First-principles data

When a two-dimensional crystal of monoclinic S4SnZr (space group P2/m) (2-layer-thick film) is calculated with rev-vdW-DF2, the calculated smallest direct gap is 0.802 eV.
When the tetragonal ordered Mg0.75Zn0.25O(100) surface (space group I4/mmm) (4.3 Å thick film) is calculated with HSE06@PBE, the electron affinity is 2.40 eV.
We ran HSE06@PBE on the (11-20) surface of Pb2SSe (space group R-3m) (8.5 Å film) and found that its ionization potential is 5.00 eV.
We ran PBE on a tungsten atom occupying an arsenic lattice site in famatinite-type AsCu3Se4 (substituted fraction x = 1/4) and found that its substitution energy is 0.16 eV.